DFT results

Compound	Symmetry	Case	Theory	Remark	Surface energy [J/m2]
RuIrO$_4$	Cmmm	(010) slab, 9.5 Å thick film	PBEsol	-	1.52
tetragonal SrTiO3	I4/mcm	(100) surface, 5.6 Å film	SevenNet-0 (machine-learned potential)	-	0.72
Fe$_2$Co	Fmmm	(001) slab, 12.1 Å thick film	PET-OMat-S (machine-learned potential)	-	2.53
CuZn	R$\bar{3}$m	(11$\bar{2}$0) slab, 6.6 Å thick film	PBE+D3	doubtful: it includes the strain energy of another functional's geometry	1.92
Na$_2$LiF$_3$	P$\bar{3}$m1	(10$\bar{1}$0) slab, 5.5 Å thick film	PBE	-	0.53
ordered Sn$_{0.5}$Ge$_{0.5}$Se$_{0.5}$Te$_{0.5}$	R3m	(010) slab, 4.2 Å thick film	PBEsol	-	0.27
rock-salt LaSe	Fm$\bar{3}$m	(110) slab, 6.3 Å thick film	MACE-MPA-0 (machine-learned potential)	-	0.81
NiSb$_2$	Pnnm	(010) slab, 12.7 Å thick film	PBE	-	0.76
WGeSi	Cm	(010) slab, 9.2 Å thick film	r2SCAN	doubtful: it includes the strain energy of another functional's geometry	2.10
Hf$_2$Au	I4/mmm	(001) slab, 11.6 Å thick film	r2SCAN	doubtful: it includes the strain energy of another functional's geometry	3.02
ordered W$_{0.5}$Mo$_{0.5}$N	Imm2	(100) slab, 7.2 Å thick film	PBEsol	doubtful: it includes the strain energy of another functional's geometry	2.42
CuAl$_7$	R$\bar{3}$m	(11$\bar{2}$0) slab, 4.3 Å thick film	PET-OMAD-S (machine-learned potential)	-	1.17
alpha-quartz GeO$_2$	P3$_1$21	(0001) slab, 7.5 Å thick film	PBEsol+D3	-	1.11
ordered Mg$_{0.5}$Zn$_{0.5}$S$_{0.5}$Se$_{0.5}$	P3m1	(11$\bar{2}$0) slab, 8.0 Å thick film	PBEsol	-	0.45
HfN	P6$_3$/mmc	(10$\bar{1}$0) slab, 8.1 Å thick film	LDA	-	2.77
beta-PtI$_2$	-	(001) slab, 13.6 Å thick film	PBEsol	-	0.46